Computed values

According to r2SCAN meta-GGA, interstitial H in zinc-blende GaP (F-43m) (net spin 1 μB at charge 0 and 0 μB at charge -1, in a metastable form at charge 0) (remark: one charge is never the lowest (negative U); such values missed their lab check) has a 0 K emission peak width (FWHM) for capture of a CBM electron by the 0 charge state of 0.13 eV.